{"compound": "Fe7Ge", "space_group": "P4/mmm", "method": "r2SCAN", "mean atomic volume [Å³/atom]": 12.1}
{"compound": "TiMnPt2", "space_group": "P4/mmm", "system": "double counting: fixed, bands: r2scan, kelvin: 600", "method": "r²SCAN+DMFT at 600 K with a fixed double counting", "DMFT magnetic-ion character of the band-edge states (lesser of the two edge values, 0 if there is no gap or a broad band defines it) [%]": 0.00, "mean long-time local moment on manganese in dynamical mean-field theory [μ_B]": 3.80}